Calculated properties

Within r2SCAN+U, Li3CrO4 [Pc] is found to have an electron DOS mass m_de of 6.6 m₀, an effective conduction band density of states (300 K) of 4.3e+20 cm^-3, a gap to the next-higher conduction band in the same spin channel of 0.02 eV, an energy of the opposite-spin conduction band minimum above the CBM of 0.90 eV, a hole effective mass of 14 m₀ and a m*_DOS,h of 7.2 m₀.

Within r2SCAN+rVV10, C13H10O5 [P-1] is found to have an electron DOS mass m_de of 14 m₀, an effective conduction band density of states (300 K) of 1.4e+21 cm^-3, a splitting between the lowest and second-lowest conduction bands of 0.00 eV, a hole effective mass of 11 m₀, a m*_DOS,h of 13 m₀ and an effective density of states at the valence band edge at 300 K of 1.2e+21 cm^-3.

Within r2SCAN+U, CuMn5(PO4)4 [P2_1] is found to have an electron DOS mass m_de of 7.1 m₀, an effective conduction band density of states (300 K) of 4.8e+20 cm^-3, a gap to the next-higher conduction band in the same spin channel of 3.01 eV, a hole effective mass of 5.0 m₀, a m*_DOS,h of 4.5 m₀ and an effective density of states at the valence band edge at 300 K of 2.4e+20 cm^-3.

Within r2SCAN+rVV10, Bi2TeSeBr2 [P3m1] is found to have an electron DOS mass m_de of 0.60 m₀, an effective conduction band density of states (300 K) of 1.2e+19 cm^-3, a splitting between the lowest and second-lowest conduction bands of 0.70 eV, a hole effective mass of 1.2 m₀, a m*_DOS,h of 2.6 m₀ and an effective density of states at the valence band edge at 300 K of 1.1e+20 cm^-3.

C13H8Br2O [Ccc2] was studied in r2SCAN+rVV10, where its electron DOS mass m_de equals 5.3 m₀, its effective conduction band density of states (300 K) equals 3.1e+20 cm^-3, its splitting between the lowest and second-lowest conduction bands equals 0.03 eV, its hole effective mass equals 12 m₀, its m*_DOS,h equals 8.4 m₀ and its effective density of states at the valence band edge at 300 K equals 6.1e+20 cm^-3.

K2ThMo3O12 [C2/c] was studied in r2SCAN, where its electron DOS mass m_de equals 6.2 m₀, its effective conduction band density of states (300 K) equals 3.9e+20 cm^-3, its splitting between the lowest and second-lowest conduction bands equals 0.01 eV, its hole effective mass equals 10 m₀, its m*_DOS,h equals 9.9 m₀ and its effective density of states at the valence band edge at 300 K equals 7.8e+20 cm^-3.

Within r2SCAN+rVV10, C12H17NO5S [P-1] is found to have an electron DOS mass m_de of 5.9 m₀, an effective conduction band density of states (300 K) of 3.6e+20 cm^-3, a splitting between the lowest and second-lowest conduction bands of 0.09 eV, a hole effective mass of 16 m₀, a m*_DOS,h of 10 m₀ and an effective density of states at the valence band edge at 300 K of 8.2e+20 cm^-3.

In2GaAlSe6 [C2/c] was studied in r2SCAN+rVV10, where its electron DOS mass m_de equals 0.30 m₀, its effective conduction band density of states (300 K) equals 4e+18 cm^-3, its splitting between the lowest and second-lowest conduction bands equals 0.00 eV, its hole effective mass equals 1.4 m₀, its m*_DOS,h equals 2.0 m₀ and its effective density of states at the valence band edge at 300 K equals 7.2e+19 cm^-3.

Within r2SCAN+U, ZnCoF5 [P2_1/c] is found to have an electron DOS mass m_de of 33 m₀, an effective conduction band density of states (300 K) of 4.7e+21 cm^-3, a gap to the next-higher conduction band in the same spin channel of 0.00 eV, a hole effective mass of 12 m₀, a m*_DOS,h of 13 m₀ and an effective density of states at the valence band edge at 300 K of 1.2e+21 cm^-3.

Within r2SCAN+rVV10, Tl2AcBiS4 [P2/m] is found to have an electron DOS mass m_de of 0.30 m₀, an effective conduction band density of states (300 K) of 4.2e+18 cm^-3, a splitting between the lowest and second-lowest conduction bands of 0.47 eV, a hole effective mass of 0.49 m₀, a m*_DOS,h of 0.48 m₀ and an effective density of states at the valence band edge at 300 K of 8.3e+18 cm^-3.

Within r2SCAN+U, K2FeCl5·H2O [Pnma] is found to have an electron DOS mass m_de of 23 m₀, an effective conduction band density of states (300 K) of 2.7e+21 cm^-3, a gap to the next-higher conduction band in the same spin channel of 0.00 eV, a hole effective mass of 7.8 m₀, a m*_DOS,h of 6.6 m₀ and an effective density of states at the valence band edge at 300 K of 4.3e+20 cm^-3.

MoO3 [P-1] was studied in r2SCAN, where its electron DOS mass m_de equals 2.3 m₀, its effective conduction band density of states (300 K) equals 8.5e+19 cm^-3, its splitting between the lowest and second-lowest conduction bands equals 0.00 eV, its hole effective mass equals 2.8 m₀, its m*_DOS,h equals 5.5 m₀ and its effective density of states at the valence band edge at 300 K equals 3.2e+20 cm^-3.